First-principles data

Compound & Theory & Remark & Result \\
\hline
In0.9Sn0.1O1.55 glass & r²SCAN+rVV10 & a learned potential made the glass & density 6.857 g/cm³; Young's modulus 113 GPa; mean coordination of the cations 5.65; mean bond length 2.149 Å; formation energy -1.78 eV/atom \\
amorphous Si58La16Ti15B11 oxide & r2SCAN & a learned potential made the glass & static dielectric constant 8.22 \\